{"formula": "ScTiFeCo", "sg": "F-43m", "xc": "r2SCAN meta-GGA", "formation energy [eV/atom]": -0.17}